Calculated properties

PBEsol gives the point defect B_{C} in α-niobium hemicarbide (Pnma) (substituted fraction x = 1/8) a density of states within about 0.4 eV of the Fermi level of 0.586 states/eV per atom.
HSE06 predicts that the (100) face of InAl4PSb4 (I-4) (14.4 Å slab) has an electron affinity of 4.35 eV.
BLYP+U predicts that the (010) face of chromium diarsenide (CrAs2) (Cmc21) (17.0 Å slab) has a work function of 4.88 eV.
M05 gives the point defect Va_{Ga}^0 (site 3 of 4) in indium gallium nitride InGa4N5 (Cm) (30 atoms/cell) a calculated gap between filled and empty levels of 1.411 eV, a net spin moment of the cell of 3 μB and a largest spin moment on one atom of 0.602 μB.
r2SCAN predicts that BaSr3Ca2Tc2O12 (P-4) has a density of states within about 0.4 eV of the Fermi level of 0.544 states/eV per atom and an energy of mixing from Ba2CaTcO6 and Sr2CaTcO6 in the I4/m structure of 6.282 meV/atom.
r2SCAN gives the point defect B_{S}^0 in Nb4B2SnS (P-6m2) (32-atom cell, chemical potentials of the pure elements) a formation energy of 2.36 eV.
rVV10 predicts that the niobium tungsten sulfide Nb3WS8 (Cm) has a density of states within about 0.4 eV of the Fermi level of 0.568 states/eV per atom.
HSE06 gives the barium lead titanium oxide BaPbTi2O6 (Pmm2) a lattice constant a of 3.913 Å, a lattice constant b of 5.663 Å, a lattice constant c of 5.740 Å, a density of 7.000 g/cm³, a mean distance to the nearest neighbour of 2.008 Å and a mean distance from Pb to its 11 nearest neighbours of 2.796 Å.
r2SCAN predicts that the Fe-Rh-Au compound Fe2RhAu (I4/mmm) has a net magnetic moment of 1.79 μB/atom.
LDA gives the Ta-W-Cu-Al compound Ta3WCu4Al4 (Cm) a density of states within about 0.4 eV of the Fermi level of 0.435 states/eV per atom.
PBEsol predicts that SnSi4C5 (Cm) has a calculated widest gap near the Fermi level of 0.940 eV and a calculated gap between filled and empty levels of 0.940 eV.
SevenNet-0 (machine-learned potential) predicts that a neutral Ga-on-P antisite (site 2 of 5) in Ga8P5As3 (R3m) (48-atom cell, from the pure elements) has a formation energy of 1.38 eV.
r²SCAN+D3(BJ) predicts that the point defect Te_{Br} in Tl2O2ClBr (Pmm2) (substituted fraction x = 1/4) has a substitution energy of 1.87 eV.
HSE06 gives Pb10Mg2Te3Se6S3 (I4/mmm) a calculated band gap of 0.58 eV.
PET-OMat-S (machine-learned potential) gives the point defect Va_{La}^0 (site 3 of 4) in lanthanum tin oxide La10Sn4O3 (I4/mmm) (34-atom cell, chemical potentials of the pure elements) a formation energy of 2.13 eV.
HISS predicts that the (101) surface of PdNi2Al3 (P4/mmm) (5.5 Å film) has a density of states within about 0.2 eV of the Fermi level of 0.410 states/eV per atom.
r²SCAN+rVV10 gives the point defect Cd_{Hg} (site 1 of 2) in silver mercury indium telluride Ag3Hg2In3Te8 (P-4) (substituted fraction x = 1/4) a calculated widest gap near the Fermi level of 0.284 eV and a calculated gap between filled and empty levels of 0.284 eV.
PBEsol predicts that the (110) surface of Co (Fm-3m) (3.7 Å film) has a mean distance to the nearest neighbour of 2.300 Å, a distance between the film's outermost nuclei of 2.250 Å and a shortest distance between two atoms of 2.250 Å.
PBEsol gives the point defect Ga_{In} in Au-In compound Au6In (P4/mmm) (substituted fraction x = 1/4) (remark: doubtful) a density of states within about 0.4 eV of the Fermi level of 0.314 states/eV per atom.
PBEsol predicts that Sc2Pt10SiGe (I4/mmm) has a longitudinal speed of sound in a polycrystal of 4.634 km/s, a transverse speed of sound in a polycrystal of 2.406 km/s and an elastic Debye temperature of 320.7 K.
r2SCAN predicts that the point defect In_{Fe} (next to 3 Fe and 5 Si) in iron silicide Fe11Si5 (Pm-3m) (4.55% In-doped) has a density of states within about 0.4 eV of the Fermi level of 0.628 states/eV per atom, a spin polarisation near the Fermi level of -34.83 %, a net spin moment of the cell of 42.6 μB and a largest spin moment on one atom of 2.845 μB.
HSE06 predicts that the point defect In_{Fe} in Co-Fe-Al compound Co2FeAl (Fm-3m) (substituted fraction x = 1/8) has a density of states within about 0.4 eV of the Fermi level of 0.370 states/eV per atom, a spin polarisation near the Fermi level of -24.52 %, a net spin moment of the cell of 39.41 μB and a largest spin moment on one atom of 3.201 μB.
GFN1-xTB (tight binding) predicts that the point defect Al_{C} (site 1 of 2) in Si6C (R3m) (substituted fraction x = 1/8) has a density of states within about 0.4 eV of the Fermi level of 0.194 states/eV per atom.
HSE06 predicts that the point defect Pd_{Ni} in Ti3Ni4Ge2Si2 (C2/m) (substituted fraction x = 1/12) has a calculated gap between filled and empty levels of 0.000 eV.